DFT results

Compound; Symmetry; Functional; Result
CaMn2NbO6; P1, #1; CHGNet 0.3.0 (machine-learned potential); "shear modulus (VRH average) 30.29 GPa; Young's modulus E in the Hill approximation 82.47 GPa; isotropic Poisson ratio (VRH) 0.361; isotropic aggregate VP 5.558 km s⁻¹; transverse sound velocity vt of the polycrystalline aggregate 2.590 km s⁻¹; Debye temperature from elastic constants 374.5 K"
SrSnO3; R-3; PET-MAD-S 1.6 (machine-learned potential); "shear modulus (VRH average) 52.09 GPa; Young's modulus E in the Hill approximation 137.0 GPa; C11 220.9 GPa; C12 116.5 GPa; C13 71.25 GPa; C33 173.9 GPa"